La3Cd2As6 (C2/m), r2SCAN structure, axes b < c < a
functional: r2SCAN with spin–orbit coupling
ρλ (constant λ, from direction-averaged σ): 36.6 ×10⁻¹⁶ Ω m²

amorphous In-Zn mixed oxide with a molar In-to-Zn ratio of 1:2, O atom (bonded to 3 In and 1 Zn; to 3 In without the defect; 2.71 Å from the defect) at an O vacancy holding two H (charge 0; as two H on metals; the missing O was bonded to 2 In and 2 Zn; nearest metals Zn at 1.9 Å, In at 2.4 Å, Zn at 2.6 Å, In at 2.8 Å and Zn at 3.0 Å)
functional: r²SCAN
remark: not checked against measurements; a learned potential made the glass; with the core hole its sign may differ
O 1s binding energy shift in the initial-state approximation, relative to the O mean in the pristine film: -0.17 eV
O 1s BE shift (initial state only, same atom, defective minus pristine): -0.02 eV

ordered Hf0.5Zr0.5O2 (Pc), Ta_Hf-Sc_Hf associate, an ordered alloy, in its lowest form at each charge
functional: HSE06
remark: the supercell may bias an open shell's anisotropy; not checked against measurements
(0/-1) charge transition level above the VBM at -1.5% hydrostatic volume change: 4.889 eV
(0/-1) charge transition level above the VBM at +1.5% hydrostatic volume change: 4.796 eV
defect level E(0/-1) − E_v, (001) biaxial strain of -2%: 4.889 eV
defect level E(0/-1) − E_v, (001) biaxial strain of +2%: 4.816 eV
defect level E(0/-1) − E_v, uniaxially stressed along [100] to -1% strain: 4.810 eV
defect level E(0/-1) − E_v, uniaxially stressed along [100] to +1% strain: 4.866 eV

Cu (Fm-3m), cleavage along a (111) plane doped with Ru at Cu sites, 6.03 Ru per nm² or 1 per 3 primitive cells of the plane, neutral cell, cut between atomic planes 2.06 Å apart
functional: r²SCAN
maximum atomic moment m_max at a rigid cleavage opening of 0.25 Å: 0.93 Bohr magnetons
maximum atomic moment m_max at a rigid cleavage opening of 0.45 Å: 1.06 Bohr magnetons
maximum atomic moment m_max at a rigid cleavage opening of 0.65 Å: 1.21 Bohr magnetons
maximum atomic moment m_max at a rigid cleavage opening of 0.9 Å: 1.33 Bohr magnetons
maximum atomic moment m_max at a rigid cleavage opening of 1.4 Å: 1.40 Bohr magnetons
maximum atomic moment m_max at a rigid cleavage opening of 2.2 Å: 1.39 Bohr magnetons

β-Si3N4(0001) with 6.0 OH/nm² and 6.0 NH/nm², band of the umbrella of CH3 bonded to Si (3 modes per cell) at the reacting site after the step O-H* + SiMe3(NMe2) → O-SiMe3* + HNMe2, 1.5 nm² cell
functional: r2SCAN+rVV10
remark: such values missed their lab check in r2SCAN+rVV10; the product may have lower forms
intensity-weighted ⟨ν̃_harm⟩: 1277 cm⁻¹
harmonic band position after H → D exchange: 1015 cm⁻¹

tetragonal α-cristobalite SiO2(101) slab covered by 2.4 OSi(CH3)3 and 2.4 OH per nm², etch step (*O)Si(CH3)3 + HF(g) + HF(g) → (*O)SiF(CH3)2 + CH4(g) + HF(g) (HF replacing CH3, with a second HF as the proton's relay), 1.63 nm² cell
functional: r2SCAN+rVV10
remark: not checked against measurements
total binding energy of the two co-adsorbed molecules before reaction (negative if bound): -1.47 eV
ΔE (separated reactants → separated products): -1.79 eV
ΔE (separated reactants → separated products, best site): -2.02 eV
ΔE_rxn (separated reactants → adsorbed products, before desorption): -2.29 eV

vapor-phase N2H4 addition to RuOF4 producing Ru(NH2NH)(OH)F4
functional: ωB97X-D3(BJ)
remark: spin-contaminated
ΔS_r(T = 298 K, P = 1 bar): -138.7 J/(mol K)
ZPE contribution to the enthalpy of reaction: -1.0 kJ/mol

near-interface V_O for SiO2 on polar 4H-SiC faces, model 3, 0.6 Å into the amorphous SiO2 from interface 2, the C face, (000-1), of 4H-SiC against SiO2, total charge 0, reaction: Si-C + HF → Si-F + H-C
functional: r2SCAN + transition-state theory with a kT/h prefactor
remark: one path at one site in one model; may include a change elsewhere in the stack; not checked against measurements
order of magnitude, log10(k/s⁻¹), of the forward rate with zero-point vibrational energy correction at 125 °C: -17.1
order of magnitude, log10(k/s⁻¹), of the forward rate with zero-point vibrational energy correction at 400 °C: -4.6
log10 of the ZPE-corrected reverse rate constant in s⁻¹ at 125 °C: -27.5
log10 of the ZPE-corrected reverse rate constant in s⁻¹ at 400 °C: -10.8

Nb(110) with 0.8×10¹⁴ cm⁻² Br adsorbed on the terrace, etch step *NbBr2 + *Br → NbBr3(g) (the Nb is an adatom, and takes Br from the terrace), 1.23 nm² cell
functional: r2SCAN+rVV10
remark: the open-shell product is less sure
ΔE_ZPE for the reaction to the separated products: -0.04 eV

amorphous multicomponent oxide with In, Ga and Zn cations in a mole ratio of 1:1:2, O atom (neighbours Zn at 1.96 Å (which has 4 O), In at 2.03 Å (4 O), In at 2.07 Å (5 O)), defect-free, quenched sample 8, 1 eV broadening, energy scale calibrated to ZnO's measured peak
functional: LAK with a full core hole on r2SCAN geometries
remark: not checked against measurements; a learned potential made the glass
O K-edge absorption intensity at the top of peak 1 of 3 (as a cross section): 0.76 Mb
maximum cross-section σ_max of O K-edge absorption peak 2 of 3: 0.82 Mb
O K-edge XANES intensity at the top of peak 3 of 3 (as a cross section): 0.35 Mb

AlSb (F-43m), vanadium (V, which isn't a vacancy) on Al's site
functional: DD-RSH-CAM
remark: this method missed its lab check on levels
free-to-bound emission linewidth at 300 K (electron capture in charge state 0): 0.23 eV

rhombohedral perovskite AlLaO3, Rh_La center
functional: r²SCAN
remark: this charge state isn't settled
nearest-neighbor Rh-O distance (charge state +3): 1.77 angstrom
off-center distance of the Rh dopant, charge state +3: 0.84 angstrom

alpha-AlF3 (01-12) slab with one surplus AlF3 formula unit on the surface, ligand transfer F* + Zn(acac)2 → acac* + ZnF(acac), which hands acac to the added Al atom (originally bonded to 5 F), 1.92 nm² cell
functional: rev-vdW-DF2//r2SCAN+rVV10
remark: not checked against measurements
adsorption energy before reaction (negative if bound): -1.85 eV
ΔE_r between separated reactants and separated products, surface in its lowest-lying structure found: -0.22 eV

Cl-covered Rh(111) at a coverage of 1.3 Cl atoms/nm², starting from the clean surface, reaction Cl(g) → Cl(surface), 0.75 nm² cell
functional: RPBE//r2SCAN+rVV10
remark: r2SCAN+rVV10 missed its lab check; its electronic state is in doubt; r2SCAN+rVV10's magnetism here may be an artefact
mean ΔE_rxn from zero up to this coverage: -2.93 eV

monoclinic HfO2 (P21/c), Si on Hf's site next to W on Hf's site, charge 0, spin 1, about C1 symmetry, nucleus: Hf with 7 O at 2.03 to 2.30 Å, 3.32 Å from the atom with the most spin
functional: r2SCAN on HSE06 geometries
remark: hardly checked against measurements for such a metal; the isotropic part lacks core polarization
isotropic component of the ¹⁷⁷Hf hyperfine tensor: 9.74 MHz
axial part (A∥ − A_iso)/2 of the ¹⁷⁷Hf hyperfine tensor: 0.29 MHz

(Al,W)-codoped HfO2 in the non-polar Pbcn phase, with Al on 12.5% and W on 6.25% of cation sites, stress-free, one quasi-random Hf26Al4W2O64 cell
functional: r2SCAN+rVV10
remark: not checked against measurements
min(a_pc, b_pc, c_pc): 4.833 angstrom
intermediate edge length of the pseudocubic cell: 5.130 angstrom
max(a_pc, b_pc, c_pc): 5.654 angstrom

B(CH3)3 + HI → BI(CH3)2 + CH4 (gas-phase protonolysis)
functional: PW6B95-D3(BJ)//ωB97X-D3(BJ)
enthalpy change from reactants to products at 298 K: -74.2 kJ/mol

O-O-bond-conserving cleavage of the Si-N bond of Si(NHSiH3)(NH2)2-NHSiH3 by anionic HO2⁻ in water (cluster model of silicon nitride), 3 further explicit waters, etchant at 1 mol/L, associative path
functional: ωB97M-V/SMD//B3LYP-D4
remark: this method missed its lab check; the change with temperature is unreliable; ωB97M-V's Si-N barriers are far below those from measured etch rates
ΔG‡ at 80 °C (maximum rise in G from the reactants or any prior minimum): 68.9 kJ/mol
log10 k (Eyring, per bond, k in s⁻¹, 80 °C, 1 M etchant): 2.7

4H-SiC, B_Si-Al_Si associate, in its lowest form at each charge
functional: HSE06
remark: it may have changed its form; not checked against measurements
formation enthalpy change of the defect in charge state -1 with -2% equibiaxial strain in the (001) plane, Fermi energy at the valence-band edge: -258 meV

alpha-Al2O3, La_Al-Ga_Al associate, charge -1, spin 1/2, about C1 symmetry, nucleus: Ga with 5 O at 1.98 to 2.26 Å, part of the defect and with the most spin
functional: PBEsol on HSE06 geometries
remark: this charge is never the stable one
⁶⁹Ga quadrupolar coupling constant C_Q: -18.4 MHz
local spin population from Voronoi analysis: 0.390 electrons

interstitial H near the interface of pseudomorphic Al0.5Ga0.5N on GaN(0001), 2.7 Å into the GaN from interface 1, the Ga face, (0001), of GaN against Al0.5Ga0.5N, bonded to 1 N at charge +1, bonded to 3 Ga at charge -1
functional: TASK
remark: one site in one model; its depth differs with its charge; the same calculation in HSE06 missed its lab check
thermodynamic charge transition level ε(+1/-1) referenced to the GaN valence band maximum: 2.47 eV

beta-Ga2O3 (C2/m), Li on Ga's site next to Zr on Ga's site, charge +1, spin 1, on the Ga site with 4 O at a mean 1.84 Å and the Ga site with 6 O at a mean 2.00 Å, about C1 symmetry, nucleus: Ga with 6 O at 1.93 to 2.06 Å, 2.01 Å from the atom with the most spin
functional: HSE06
remark: the isotropic part lacks core polarization
Fermi contact term for ⁶⁹Ga: -33.2 MHz
dipolar hyperfine coupling T(⁶⁹Ga) (A∥ = A_iso + 2T): -0.45 MHz

interstitial H in a non-crystalline Ga-Sn-Zn mixed oxide (Ga:Sn:Zn = 1:2:4 by moles of metal)
functional: DD-PBE0
remark: a learned potential made the glass; not checked against measurements
σ[ε(+1/-1)], site-to-site: 0.25 eV
transition energy E(+1/-1), standard deviation over sites, after any downhill jump in each charge state: 0.25 eV
standard deviation σ of the site-resolved (+1/-1) charge-state transition levels (hydride centers only at charge -1): 0.18 eV

ordered Ga0.875Al0.125As (F-43m), Cu_Al center, an ordered alloy
functional: DD-RSH-CAM
nearest-neighbor Cu-As distance (charge state -1): 2.42 angstrom
off-center distance of the Cu dopant, charge state -1: 0.02 angstrom
nearest-neighbor Cu-As distance (charge state -2): 2.37 angstrom
off-center distance of the Cu dopant, charge state -2: 0.01 angstrom